Simulation summary

compound	functional	shortest bond from adsorbate C to surface Ru [Å]	shortest bond from adsorbate H to surface Ru [Å]	shortest bond from adsorbate O to surface Ru [Å]	longest C-H bond length within the adsorbate [Å]	C-C bond length within the adsorbate [Å]	C-O bond length within the adsorbate [Å]
CH2CHOH adsorbed on Ru(0001)	rev-vdW-DF2	2.12	2.00	2.29	1.15	1.45	1.44